With DLPNO-CCSD(T)/CBS//B3LYP-D4 plus ωB97M-V/SMD solvation, we obtain for the aqueous cleavage of the Si-F bond of Si(OH)3-F by acid hydrolysis with H3O⁺ (2 further explicit waters, etchant at 1 mol/L, associative path) (remark: this method missed its lab check; probably too high, as the hydronium must stay beside the bond) a free energy of activation ΔG_act (25 °C, max. rise from reactants or any prior minimum) of 97.4 kJ mol⁻¹ and a log10 of the pseudo-first-order Eyring rate constant per bond in s⁻¹ at 25 °C and 1 mol/L etchant of -4.3.
Calculations on the aqueous cleavage of the Ge-Ge bond of GeH2(GeH3)-GeH3 (a cluster model of germanium) by OH⁻ (no further explicit waters, etchant at 1 mol/L, an alternative to the lowest path found, direct path with no adduct) with LC-ωPBE-D3(BJ)/SMD//B3LYP-D4 (remark: this method missed its lab check; with so few waters the barrier may be far off; ωB97M-V's barriers for Ge and SiGe are far above those from measured etch rates) yield a free energy of activation ΔG_act (25 °C, max. rise from reactants or any prior minimum) of 89.5 kJ mol⁻¹.
Calculations on the aqueous cleavage of the Ge-Ge bond of Ge(OH)2-Ge on an edge of a ten-atom cage cut from germanium and capped with H, as on a (100) face (a cluster model of germanium) by HF2⁻ (3 further explicit waters, etchant at 1 mol/L, associative path) with LC-ωPBE-D3(BJ)/SMD//B3LYP-D4 (remark: this method missed its lab check; ωB97M-V's barriers for Ge and SiGe are far above those from measured etch rates) yield a free energy of activation ΔG_act (25 °C, max. rise from reactants or any prior minimum) of 132.7 kJ mol⁻¹ and a log10 of the pseudo-first-order Eyring rate constant per bond in s⁻¹ at 25 °C and 1 mol/L etchant of -10.5.
Calculations on the H3PO4-assisted aqueous hydrolysis of the Si-Si bond of SiH2-Si on a cage edge, in a ten-atom silicon cluster model capped with H mimicking a (100) face (3 further explicit waters, etchant at 1 mol/L, direct path with no adduct) with PBE0-D3(BJ)/SMD//B3LYP-D4 (remark: this method missed its lab check) yield a free energy of activation ΔG_act (25 °C, max. rise from reactants or any prior minimum) of 125.0 kJ mol⁻¹ and a log10 of the pseudo-first-order Eyring rate constant per bond in s⁻¹ at 25 °C and 1 mol/L etchant of -9.1.
Calculations on wet-chemical Si-H bond oxidation by aqueous H2O2 in a SiH(SiH3)2-H cluster representing silicon (2 further explicit waters, etchant at 1 mol/L, multistep oxidation) with r2SCAN-D4/SMD//B3LYP-D4 (remark: this method missed its lab check) yield a free energy of activation ΔG_act (25 °C, max. rise from reactants or any prior minimum) of 113.1 kJ mol⁻¹ and a log10 of the pseudo-first-order Eyring rate constant per bond in s⁻¹ at 25 °C and 1 mol/L etchant of -7.0.
Calculations on attack by H2O2, with retention of its O–O bond, that ruptures the Sn–O bond of a Sn(OH)3-OSn(OH)3 cluster representing SnO2 in aqueous medium (3 further explicit waters, etchant at 1 mol/L, a path on which the metal first binds the new group) with ωB97M-V/C-PCM//B3LYP-D4 (remark: this method missed its lab check; the metal has fewer neighbors than in many solids, so may react far more easily than its film; the metal may hold too few waters; ωB97M-V's barriers on metals are below measured ones; forms with a further bridge, which can be much lower, were left out) yield a free energy of activation ΔG_act (25 °C, max. rise from reactants or any prior minimum) of 40.6 kJ mol⁻¹ and a log10 of the pseudo-first-order Eyring rate constant per bond in s⁻¹ at 25 °C and 1 mol/L etchant of 5.7.
Calculations on Si–O bond cleavage in Si(OSiH3)2F-OSiH3 (SiO2 cluster model) by acetic acid in aqueous solution (3 further explicit waters, etchant at 1 mol/L, associative path) with ωB97M-V/C-PCM//B3LYP-D4 (remark: this method missed its lab check) yield a free energy of activation ΔG_act (25 °C, max. rise from reactants or any prior minimum) of 80.7 kJ mol⁻¹ and a log10 of the pseudo-first-order Eyring rate constant per bond in s⁻¹ at 25 °C and 1 mol/L etchant of -1.4.
Calculations on the aqueous cleavage of the Si-O bond of SiH2(GeH3)-OH (a cluster model of SiGe) by OH⁻ (3 further explicit waters, etchant at 1 mol/L, associative path) with PBE0-D3(BJ)/SMD//B3LYP-D4 (remark: this method missed its lab check) yield a free energy of activation ΔG_act (25 °C, max. rise from reactants or any prior minimum) of 59.6 kJ mol⁻¹ and a log10 of the pseudo-first-order Eyring rate constant per bond in s⁻¹ at 25 °C and 1 mol/L etchant of 2.4.